We ran HISS on a C vacancy near the interface of SiO2 on 4H-SiC(1-100) (2.0 Å into the 4H-SiC from interface 1, at a site bonded to 4 Si) (remark: one site in one model; the defect moves or rebonds away from this site; includes a wider rearrangement of the stack; the same calculation in HSE06 missed its lab check) and found that its transition level above valence band of 4H-SiC (+2/+1) is 1.82 eV. We ran TASK on C at an interstitial site near the interface between (0001)-oriented 4H-SiC and its Al2O3 overlayer (1.7 Å into the amorphous Al2O3 from interface 2, the C face, (000-1), of 4H-SiC against Al2O3, bonded to 1 Al + 2 O at charge 0, bonded to 2 Al + 1 O at charge -4) (remark: one site in one model; includes a wider rearrangement of the stack; involves a charge that breaks a bond of the interface's own; the defect moves or rebonds away from this site; not converged with the cell's size; the same calculation in HSE06 missed its lab check) and found that its transition level above valence band of 4H-SiC (-2/-4) is 2.06 eV.